Simulation summary

[HISS] near-interface V_O, a-Al2O3 on bixbyite In2O3(001), 0.0 Å into the bixbyite In2O3 from interface 1, at a site bonded to 1 Al + 2 In (remark: one site in one model; not converged with the cell's size; the same calculation in HSE06 missed its lab check): +2/0 transition level above the VBM of bixbyite In2O3 = 2.91 eV